Computed values

tin selenide Sn₃Se₄ in R3̄m, #166; r2SCAN+rVV10; vibrational Helmholtz free energy at 50 K 19 meV/atom; vibrational Helmholtz free energy at 100 K 12 meV/atom; vibrational Helmholtz free energy at 200 K -16 meV/atom; vibrational Helmholtz free energy at 298 K -55 meV/atom; vibrational Helmholtz free energy at 600 K -221 meV/atom; vibrational Helmholtz free energy at 1000 K -502 meV/atom
potassium gallium hydride KGaH₄ in Pnma, #62; r²SCAN; vibrational Helmholtz free energy at 50 K 131 meV/atom; vibrational Helmholtz free energy at 100 K 128 meV/atom; vibrational Helmholtz free energy at 200 K 116 meV/atom; vibrational Helmholtz free energy at 298 K 98 meV/atom; vibrational Helmholtz free energy at 600 K 16 meV/atom; vibrational Helmholtz free energy at 1000 K -137 meV/atom
6H-perovskite Ba₃TiIr₂O₉; r²SCAN; vibrational Helmholtz free energy at 50 K 55 meV/atom; vibrational Helmholtz free energy at 100 K 53 meV/atom; vibrational Helmholtz free energy at 200 K 41 meV/atom; vibrational Helmholtz free energy at 298 K 21 meV/atom; vibrational Helmholtz free energy at 600 K -79 meV/atom; vibrational Helmholtz free energy at 1000 K -268 meV/atom
copper scandium sulfide Cu₃ScS₃ in R3̄, #148; r²SCAN; vibrational Helmholtz free energy at 50 K 34 meV/atom; vibrational Helmholtz free energy at 100 K 30 meV/atom; vibrational Helmholtz free energy at 200 K 12 meV/atom; vibrational Helmholtz free energy at 298 K -17 meV/atom; vibrational Helmholtz free energy at 600 K -148 meV/atom; vibrational Helmholtz free energy at 1000 K -381 meV/atom
BiSc(BO3)2 in R-3; r²SCAN; vibrational Helmholtz free energy at 50 K 92 meV/atom; vibrational Helmholtz free energy at 100 K 91 meV/atom; vibrational Helmholtz free energy at 200 K 82 meV/atom; vibrational Helmholtz free energy at 298 K 67 meV/atom; vibrational Helmholtz free energy at 600 K -10 meV/atom; vibrational Helmholtz free energy at 1000 K -164 meV/atom
thulium gold antimonide Tm₃Au₃Sb₄ in I4̄3d, #220; r²SCAN; vibrational Helmholtz free energy at 50 K 17 meV/atom; vibrational Helmholtz free energy at 100 K 10 meV/atom; vibrational Helmholtz free energy at 200 K -20 meV/atom; vibrational Helmholtz free energy at 298 K -61 meV/atom; vibrational Helmholtz free energy at 600 K -233 meV/atom; vibrational Helmholtz free energy at 1000 K -521 meV/atom
TaO(PO₄) in P4/n, #85; r²SCAN; vibrational Helmholtz free energy at 50 K 91 meV/atom; vibrational Helmholtz free energy at 100 K 90 meV/atom; vibrational Helmholtz free energy at 200 K 83 meV/atom; vibrational Helmholtz free energy at 298 K 69 meV/atom; vibrational Helmholtz free energy at 600 K -4 meV/atom; vibrational Helmholtz free energy at 1000 K -151 meV/atom
monoclinic KClO3 in P21/m; r²SCAN; vibrational Helmholtz free energy at 50 K 67 meV/atom; vibrational Helmholtz free energy at 100 K 63 meV/atom; vibrational Helmholtz free energy at 200 K 46 meV/atom; vibrational Helmholtz free energy at 298 K 21 meV/atom; vibrational Helmholtz free energy at 600 K -90 meV/atom; vibrational Helmholtz free energy at 1000 K -292 meV/atom
CuBSeS in I212121; r²SCAN; vibrational Helmholtz free energy at 50 K 55 meV/atom; vibrational Helmholtz free energy at 100 K 53 meV/atom; vibrational Helmholtz free energy at 200 K 41 meV/atom; vibrational Helmholtz free energy at 298 K 20 meV/atom; vibrational Helmholtz free energy at 600 K -82 meV/atom; vibrational Helmholtz free energy at 1000 K -273 meV/atom
calcium lanthanum gold telluride CaLaAuTe₃ in Cmcm, #63; r2SCAN+rVV10; vibrational Helmholtz free energy at 50 K 16 meV/atom; vibrational Helmholtz free energy at 100 K 7 meV/atom; vibrational Helmholtz free energy at 200 K -25 meV/atom; vibrational Helmholtz free energy at 298 K -69 meV/atom; vibrational Helmholtz free energy at 600 K -249 meV/atom; vibrational Helmholtz free energy at 1000 K -548 meV/atom
CaGeF in R3̄m, #166; r²SCAN; vibrational Helmholtz free energy at 50 K 36 meV/atom; vibrational Helmholtz free energy at 100 K 34 meV/atom; vibrational Helmholtz free energy at 200 K 18 meV/atom; vibrational Helmholtz free energy at 298 K -7 meV/atom; vibrational Helmholtz free energy at 600 K -128 meV/atom; vibrational Helmholtz free energy at 1000 K -347 meV/atom
rock-salt LuS in Fm-3m; r²SCAN; vibrational Helmholtz free energy at 50 K 34 meV/atom; vibrational Helmholtz free energy at 100 K 29 meV/atom; vibrational Helmholtz free energy at 200 K 9 meV/atom; vibrational Helmholtz free energy at 298 K -22 meV/atom; vibrational Helmholtz free energy at 600 K -158 meV/atom; vibrational Helmholtz free energy at 1000 K -397 meV/atom
lanthanum gadolinium oxide La₃Gd₅O₁₂ in I2₁2₁2₁, #24; r²SCAN; vibrational Helmholtz free energy at 50 K 50 meV/atom; vibrational Helmholtz free energy at 100 K 48 meV/atom; vibrational Helmholtz free energy at 200 K 36 meV/atom; vibrational Helmholtz free energy at 298 K 15 meV/atom; vibrational Helmholtz free energy at 600 K -88 meV/atom; vibrational Helmholtz free energy at 1000 K -283 meV/atom
aluminum molybdenum oxide AlMoO₄ in Cmmm, #65; r2SCAN+U; vibrational Helmholtz free energy at 50 K 80 meV/atom; vibrational Helmholtz free energy at 100 K 79 meV/atom; vibrational Helmholtz free energy at 200 K 74 meV/atom; vibrational Helmholtz free energy at 298 K 62 meV/atom; vibrational Helmholtz free energy at 600 K -7 meV/atom; vibrational Helmholtz free energy at 1000 K -152 meV/atom
mercury zinc selenide HgZn₂Se₃ in Cc, #9; r2SCAN+rVV10; vibrational Helmholtz free energy at 50 K 24 meV/atom; vibrational Helmholtz free energy at 100 K 18 meV/atom; vibrational Helmholtz free energy at 200 K -8 meV/atom; vibrational Helmholtz free energy at 298 K -45 meV/atom; vibrational Helmholtz free energy at 600 K -202 meV/atom; vibrational Helmholtz free energy at 1000 K -469 meV/atom
strontium iron nitride Sr₃FeN₃ in P6₃/m, #176; r²SCAN; vibrational Helmholtz free energy at 50 K 50 meV/atom; vibrational Helmholtz free energy at 100 K 47 meV/atom; vibrational Helmholtz free energy at 200 K 33 meV/atom; vibrational Helmholtz free energy at 298 K 9 meV/atom; vibrational Helmholtz free energy at 600 K -101 meV/atom; vibrational Helmholtz free energy at 1000 K -305 meV/atom
silver bismuth rhodium oxide AgBi₂RhO₆ in R3, #146; r²SCAN; vibrational Helmholtz free energy at 50 K 51 meV/atom; vibrational Helmholtz free energy at 100 K 48 meV/atom; vibrational Helmholtz free energy at 200 K 34 meV/atom; vibrational Helmholtz free energy at 298 K 11 meV/atom; vibrational Helmholtz free energy at 600 K -98 meV/atom; vibrational Helmholtz free energy at 1000 K -300 meV/atom
ordered Sr₀.₅Ca₀.₅Te in R3̄m, #166; r2SCAN+rVV10; vibrational Helmholtz free energy at 50 K 20 meV/atom; vibrational Helmholtz free energy at 100 K 13 meV/atom; vibrational Helmholtz free energy at 200 K -14 meV/atom; vibrational Helmholtz free energy at 298 K -53 meV/atom; vibrational Helmholtz free energy at 600 K -216 meV/atom; vibrational Helmholtz free energy at 1000 K -492 meV/atom
zinc manganese tantalum oxide Zn₂MnTa₂O₈ in C2/c, #15; r2SCAN+U; vibrational Helmholtz free energy at 50 K 64 meV/atom; vibrational Helmholtz free energy at 100 K 62 meV/atom; vibrational Helmholtz free energy at 200 K 52 meV/atom; vibrational Helmholtz free energy at 298 K 35 meV/atom; vibrational Helmholtz free energy at 600 K -56 meV/atom; vibrational Helmholtz free energy at 1000 K -232 meV/atom
chromium tin selenide CrSnSe₃ in P2₁/m, #11; r2SCAN+rVV10; vibrational Helmholtz free energy at 50 K 27 meV/atom; vibrational Helmholtz free energy at 100 K 22 meV/atom; vibrational Helmholtz free energy at 200 K 1 meV/atom; vibrational Helmholtz free energy at 298 K -32 meV/atom; vibrational Helmholtz free energy at 600 K -176 meV/atom; vibrational Helmholtz free energy at 1000 K -427 meV/atom
Ba₂AuTe₂F₂ in P4̄m2, #115; r2SCAN+rVV10; vibrational Helmholtz free energy at 50 K 22 meV/atom; vibrational Helmholtz free energy at 100 K 15 meV/atom; vibrational Helmholtz free energy at 200 K -13 meV/atom; vibrational Helmholtz free energy at 298 K -51 meV/atom; vibrational Helmholtz free energy at 600 K -214 meV/atom; vibrational Helmholtz free energy at 1000 K -489 meV/atom
scandium cobalt carbide ScCoC₂ in P4/nmm, #129; r²SCAN; vibrational Helmholtz free energy at 50 K 79 meV/atom; vibrational Helmholtz free energy at 100 K 78 meV/atom; vibrational Helmholtz free energy at 200 K 72 meV/atom; vibrational Helmholtz free energy at 298 K 59 meV/atom; vibrational Helmholtz free energy at 600 K -13 meV/atom; vibrational Helmholtz free energy at 1000 K -164 meV/atom
BaRuTeO₆ in P312, #149; r²SCAN; vibrational Helmholtz free energy at 50 K 66 meV/atom; vibrational Helmholtz free energy at 100 K 64 meV/atom; vibrational Helmholtz free energy at 200 K 53 meV/atom; vibrational Helmholtz free energy at 298 K 35 meV/atom; vibrational Helmholtz free energy at 600 K -55 meV/atom; vibrational Helmholtz free energy at 1000 K -231 meV/atom
C14 FeBe₂; r²SCAN; vibrational Helmholtz free energy at 50 K 83 meV/atom; vibrational Helmholtz free energy at 100 K 82 meV/atom; vibrational Helmholtz free energy at 200 K 78 meV/atom; vibrational Helmholtz free energy at 298 K 67 meV/atom; vibrational Helmholtz free energy at 600 K 2 meV/atom; vibrational Helmholtz free energy at 1000 K -138 meV/atom